Simulation summary

## reaction Mo((CH3)3CN)2(N(CH3)2)2* → Mo((CH3)3CN)(N(CH3)2)2* + (CH3)3CN* on Mo(321)
harmonic transition-state theory on RPBE//rev-vdW-DF2 results
remark: no saddle was found on the path
log10 of the forward rate constant in s⁻¹ (200 °C): 6.0
log10 of the forward rate constant in s⁻¹ (300 °C): 7.1
log10 of the forward rate constant in s⁻¹ (400 °C): 7.9
log10 of the backward rate constant in s⁻¹ (300 °C, per site at unit coverages): -12.9
log10 of the reaction probability per collision from the gas (300 °C): -9.1

## the reaction CH2C(C)C(C)CH2O* → CH2C(C)C(C)CH2* + O* on Ru(0001)
harmonic transition-state theory on RPBE//rev-vdW-DF2 results
log10 of the forward rate constant in s⁻¹ (200 °C): 8.6
log10 of the forward rate constant in s⁻¹ (300 °C): 9.4
log10 of the forward rate constant in s⁻¹ (400 °C): 10.0
log10 of the backward rate constant in s⁻¹ (300 °C, per site at unit coverages): -1.3

## H2(ads) → 2 H(ads) on acac-covered Rh(111) (2.5 ligands nm⁻²), 1.57 nm² cell, acac: acetylacetonate
harmonic transition-state theory on rev-vdW-DF2 results
remark: this method missed its lab check on clean surfaces' barriers
log10 of the forward rate constant in s⁻¹ (200 °C): 13.0
log10 of the forward rate constant in s⁻¹ (300 °C): 13.1
log10 of the forward rate constant in s⁻¹ (400 °C): 13.1
log10 of the backward rate constant in s⁻¹ (300 °C, per site at unit coverages): 10.9
log10 of the reaction probability per collision from the gas (300 °C, if the layer doesn't block it): 0.0